{"formula": "a-SiO₂ (4.1 OH/nm²)", "case": "reaction O-H* + Ru(tmm)(CO)3 → O-Ru(CO)3(tmm·H)* (Ru(tmm)(CO)3 = tricarbonyl(trimethylenemethane)ruthenium) at a full inhibitor layer of butyl(dimethylamino)dimethylsilane (bound by SiMe2(nBu)(NMe2) + H* → SiC6H15* + C2H7N; 2.1 per nm²), 1.45 nm² cell, gas at 10 Pa", "xc": "transition-state theory on r²SCAN+rVV10", "remark": "not checked against measurements; from a constrained structure, not a true saddle; one patch of a glass that a learned potential made; the slab has a lower form; with estimated vibrations", "Arrhenius E_a of the reaction from the adsorbed state at 250 °C [eV]": 1.42, "log10 of the attempt frequency for reaction from the adsorbed state in s⁻¹ at 250 °C": 11.9, "log10 of the surface reaction rate constant relative to the adsorbed state, k in s⁻¹, T = 250 °C": -1.8, "lg(k_rev/s⁻¹), T = 250 °C": 4.7, "log10 of the gross forward rate per site in s⁻¹ at 250 °C, not corrected for the reverse reaction": -12.2}